Computed values

Crystal, Symmetry, System, Theory, Remark, Result, expt.
In3AsSSe2, #31, "point defect Ge_As, 1-in-4 replacement", r2SCAN, -, "unit cell dimension a 4.075 Å; b lattice parameter 16.65 Å; lattice parameter c 6.045 Å; doped-site bond distance d_avg, averaged over the 4 nearest neighbours 2.590 Å; volumetric strain based on volume per atom 0.038 %", -
WO3, #129, -, r2SCAN, -, unit cell dimension a 5.300 Å; lattice parameter c 3.970 Å, "a = 5.25, c = 3.915 Å (tetragonal, above 700 °C)"
Hf4C2AsS, #187, "point defect Si_As, 1-in-4 replacement", r2SCAN, -, "unit cell dimension a 3.384 Å; lattice parameter c 12.34 Å; doped-site bond distance d_avg, averaged over the 6 nearest neighbours 2.753 Å; volumetric strain based on volume per atom -0.242 %", -
GaAl3N2As2, #6, "point defect Si_Al (site 1 of 3), 1-in-12 replacement", r2SCAN, -, "unit cell dimension a 5.742 Å; b lattice parameter 3.593 Å; lattice parameter c 6.131 Å; doped-site bond distance d_avg, averaged over the 2 nearest neighbours 1.854 Å; volumetric strain based on volume per atom 0.103 %", -
TiCo2Ga, Fm-3m, "Cu substituting for Co, 1 in 16", PBEsol, -, "unit cell dimension a 5.763 Å; doped-site bond distance d_avg, averaged over the 8 nearest neighbours 2.513 Å; volumetric strain based on volume per atom 0.529 %", -
MoMnFeAl, #216, "point defect Cd_Mn, 1-in-8 replacement", r2SCAN, -, "unit cell dimension a 5.863 Å; doped-site bond distance d_avg, averaged over the 8 nearest neighbours 2.636 Å; volumetric strain based on volume per atom 2.451 %", -
Sc2V3O8, C2/m, "F substituting for O (next to 1 Sc and 2 V), 1 in 16", r2SCAN, -, "unit cell dimension a 10.61 Å; b lattice parameter 5.825 Å; lattice parameter c 4.923 Å; doped-site bond distance d_avg, averaged over the 3 nearest neighbours 2.095 Å; volumetric strain based on volume per atom 1.246 %", -
In7GaP8, Fmm2, "Pb substituting for In (site 1 of 3), 1 in 14", r2SCAN, -, "unit cell dimension a 8.345 Å; b lattice parameter 16.61 Å; lattice parameter c 11.71 Å; doped-site bond distance d_avg, averaged over the 4 nearest neighbours 2.709 Å; volumetric strain based on volume per atom 1.444 %", -
cubic CaSiO3 perovskite, Pm-3m, "Pd substituting for Si, 25% Pd", HSE06, -, "unit cell dimension a 3.645 Å; doped-site bond distance d_avg, averaged over the 6 nearest neighbours 1.917 Å; volumetric strain based on volume per atom 6.695 %", -
Y2CuAl3, P63/mmc, -, r2SCAN, -, unit cell dimension a 5.542 Å; lattice parameter c 8.671 Å; calculated density 4.641 g/cm³; average nearest-neighbor distance ⟨dNN⟩ 2.847 Å; smallest interatomic separation 2.695 Å, -
Ca5Ge3O11, P-1, "P substituting for O (site 4 of 11), 1 in 22", HSE06, -, unit cell dimension a 7.003 Å; b lattice parameter 6.907 Å; lattice parameter c 11.56 Å; mean nearest-neighbor distance dNN of the dopant site 2.194 Å; volumetric strain based on volume per atom 3.365 %, -
VNi5, #65, -, r2SCAN, -, unit cell dimension a 3.499 Å; b lattice parameter 10.40 Å; lattice parameter c 3.530 Å; calculated density 8.905 g/cm³; average nearest-neighbor distance ⟨dNN⟩ 2.446 Å; smallest interatomic separation 2.437 Å, -
In3GaTe2Se2, #160, -, r2SCAN+D3(BJ), -, unit cell dimension a 4.109 Å; lattice parameter c 51.34 Å, -
anatase TiO2, #141, -, r2SCAN, -, unit cell dimension a 3.786 Å; lattice parameter c 9.591 Å, "a = 3.785, c = 9.513 Å (anatase, powder, diffraction database)"
Hg2NBr, #194, "point defect S_Br (11-fold site), 1-in-8 replacement", HSE06, -, "unit cell dimension a 6.671 Å; lattice parameter c 11.28 Å; doped-site bond distance d_avg, averaged over the 11 nearest neighbours 3.548 Å; volumetric strain based on volume per atom -0.212 %", -
TaNb14Ir, #65, -, r2SCAN, -, unit cell dimension a 6.559 Å; b lattice parameter 9.332 Å; lattice parameter c 9.248 Å, -
Nb4AsP3, Pm, -, r2SCAN, -, unit cell dimension a 6.727 Å; b lattice parameter 3.370 Å; lattice parameter c 12.04 Å, -
Mg2YAu2, #139, -, r2SCAN, -, unit cell dimension a 4.093 Å; lattice parameter c 12.72 Å, -
Pd4Ag5Sn3, #156, "point defect Bi_Sn (next to 6 Ag and 6 Sn), 1-in-12 replacement", r2SCAN, -, "unit cell dimension a 3.129 Å; lattice parameter c 26.35 Å; doped-site bond distance d_avg, averaged over the 12 nearest neighbours 3.132 Å; volumetric strain based on volume per atom 1.062 %", -
LaMn2B2, #69, -, PBEsol, -, unit cell dimension a 5.201 Å; b lattice parameter 5.202 Å; lattice parameter c 10.23 Å; calculated density 6.492 g/cm³; average nearest-neighbor distance ⟨dNN⟩ 2.245 Å; average distance between Mn and its 4 nearest neighbours 2.031 Å, -
In2Ga2As3Sb, Pmm2, "Ge substituting for Ga (next to 4 As), 1 in 8", r2SCAN, -, unit cell dimension a 4.278 Å; b lattice parameter 8.484 Å; lattice parameter c 6.022 Å; volumetric strain based on volume per atom 1.076 %, -
ZrTaS2Te2, #156, "point defect Nb_Ta, 1-in-4 replacement", r2SCAN+D3(BJ), -, "unit cell dimension a 3.665 Å; lattice parameter c 12.76 Å; doped-site bond distance d_avg, averaged over the 3 nearest neighbours 2.534 Å; volumetric strain based on volume per atom 0.056 %", -
quadruple perovskite EuCu3Mn4O12, -, "point defect Ga_Mn, 1-in-8 replacement", PBEsol, not the ground state, "unit cell dimension a 7.200 Å; doped-site bond distance d_avg, averaged over the 6 nearest neighbours 1.963 Å; volumetric strain based on volume per atom 0.537 %", -
Sr2SnO4, #138, "point defect P_Sn, 1-in-4 replacement", r2SCAN, -, "unit cell dimension a 5.661 Å; lattice parameter c 12.53 Å; doped-site bond distance d_avg, averaged over the 6 nearest neighbours 1.771 Å; volumetric strain based on volume per atom -3.609 %", -
Ti4ZnInN2, #187, "point defect B_N, 1-in-8 replacement", r2SCAN, -, "unit cell dimension a 3.064 Å; lattice parameter c 13.64 Å; doped-site bond distance d_avg, averaged over the 6 nearest neighbours 2.138 Å; volumetric strain based on volume per atom 1.559 %", -
Ca2ZrPd9, P4/mmm, -, r2SCAN, -, unit cell dimension a 4.051 Å; lattice parameter c 12.24 Å, -
Sc3Ni4Ge4, Immm, "Si substituting for Ge (9-fold site), 1 in 12", r2SCAN, -, "unit cell dimension a 3.890 Å; b lattice parameter 6.563 Å; lattice parameter c 12.81 Å; doped-site bond distance d_avg, averaged over the 9 nearest neighbours 2.669 Å; volumetric strain based on volume per atom -0.382 %", -
K4V2O7, #12, "point defect Se_O (site 1 of 3), 3.57% Se doping", HSE06, -, "unit cell dimension a 10.45 Å; b lattice parameter 6.294 Å; lattice parameter c 7.436 Å; doped-site bond distance d_avg, averaged over the 2 nearest neighbours 2.400 Å; volumetric strain based on volume per atom 4.497 %", -
MgPbBr4, P2/m, "Sn substituting for Pb, 1 in 4", r2SCAN+D3(BJ), -, "unit cell dimension a 6.288 Å; b lattice parameter 4.020 Å; lattice parameter c 7.333 Å; doped-site bond distance d_avg, averaged over the 6 nearest neighbours 2.976 Å; volumetric strain based on volume per atom -0.520 %", -
InAl3P2As2, P3m1, -, r2SCAN, -, unit cell dimension a 4.010 Å; lattice parameter c 13.19 Å, -
Hf2S3Se, P3m1, -, r2SCAN+D3(BJ), -, unit cell dimension a 3.652 Å; lattice parameter c 11.91 Å, -
TiTa2Fe3, #123, "point defect Mn_Fe (14-fold site), 1-in-12 replacement", PBEsol, -, "unit cell dimension a 2.989 Å; lattice parameter c 9.004 Å; doped-site bond distance d_avg, averaged over the 14 nearest neighbours 2.753 Å; volumetric strain based on volume per atom -0.040 %", -